Within rev-vdW-DF2, monoclinic NbSn2Te3SSe2 (#8) (remark: doubtful: it includes the strain energy of another functional's geometry) is found to have an E_mix (ref. NbSn2S4Se2 and NbSn2Te4Se2, both C2/m) of -23.25 meV per atom.